Calculated properties

orthorhombic HfO2 [Pca21], tantalum-on-hafnium substitution, charge -2, spin 1/2, about C1 symmetry, nucleus: O with 2 Hf at 2.03 to 2.10 Å and 1 Ta at 2.08 Å, 2.08 Å from the atom with the most spin
functional: PBEsol on HSE06 geometries
remark: this charge is never the stable one; the electron may be partly the host's own
¹⁷O Fermi contact term: -1.93 MHz
uniaxial hyperfine constant b of the oxygen-17 nucleus (A∥ = a + 2b): -4.65 MHz
eQV_zz/h at the ¹⁷O nucleus: 2.40 MHz
atomic spin population (Voronoi partitioning): 0.048 electrons

theta-Al2O3 [C2/m], hydrogen–hydrogen complex (H(i)–H(i)), charge +1, spin 1/2, about C1 symmetry, nucleus: O with 3 Al at 1.74 to 1.83 Å, 2.46 Å from the atom with the most spin
functional: r2SCAN on HSE06 geometries
remark: this charge is never the stable one; in a test radical the isotropic part was over 25% off the all-electron value
¹⁷O Fermi contact term: -33.9 MHz
uniaxial hyperfine constant b of the oxygen-17 nucleus (A∥ = a + 2b): -7.36 MHz

ordered Hf0.5Zr0.5O2 [Pc], scandium–hydrogen complex (Sc(Hf)–H(i)), polar orthorhombic phase, Hf and Zr in alternate (001) planes, charge +1, spin 1/2, about C1 symmetry, nucleus: O with 1 Sc at 2.15 Å, 1 Hf at 2.26 Å and 1 Zr at 2.28 Å, with the most spin
functional: HSE06
¹⁷O Fermi contact term: -46.8 MHz
uniaxial hyperfine constant b of the oxygen-17 nucleus (A∥ = a + 2b): -122 MHz
eQV_zz/h at the ¹⁷O nucleus: -13.8 MHz
nuclear quadrupole coupling asymmetry η: 0.03
atomic spin population (Voronoi partitioning): 0.815 electrons
net s-electron spin within the atom's projector augmented-wave sphere: 0.012 electrons

monoclinic ZrO2 [P21/c], Al on Zr's site next to interstitial H, charge +1, spin 1/2, about C1 symmetry, nucleus: O with 1 Al at 1.98 Å and 3 Zr at 2.22 to 2.70 Å, 2.47 Å from the atom with the most spin
functional: DD-PBE0 on HSE06 geometries
remark: a lower, rearranged state exists
¹⁷O Fermi contact term: -20.4 MHz
uniaxial hyperfine constant b of the oxygen-17 nucleus (A∥ = a + 2b): -21.4 MHz
atomic spin population (Voronoi partitioning): 0.130 electrons